First-principles data

Crystal	System	Functional	Shortest bond from adsorbate O to surface Ru [Å]
atomic O adsorbed on Ru(0001) precovered with 2.9 CH2CHCH2 per nm²	1.02 nm² cell	rev-vdW-DF2	2.01